First-principles data

PET-MAD-S 1.6 (machine-learned potential) gives SrMg6La5 (Immm) a volume per atom of 32 Å³/atom.